DFT results

formula; symmetry; functional; result
InAlO3; Cm, no. 8; DFT (PBE); mean interatomic distance between indium and its 4 nearest neighbouring atoms 2.125 angstrom
AlInGa2O6; Cm, no. 8; DFT (PBEsol); "mean interatomic distance between indium and its 4 nearest neighbouring atoms 2.006 angstrom; mean interatomic distance between aluminum and its 4 nearest neighbouring atoms 1.906 angstrom"
Al5InP3As3; Cm, no. 8; DFT (r2SCAN); "mean interatomic distance between indium and its 4 nearest neighbouring atoms 2.534 angstrom; mean interatomic distance between aluminum and its 4 nearest neighbouring atoms 2.427 angstrom"
InGaAl2As2Sb2; Fmm2, no. 42; DFT (PBE); mean interatomic distance between indium and its 4 nearest neighbouring atoms 2.756 angstrom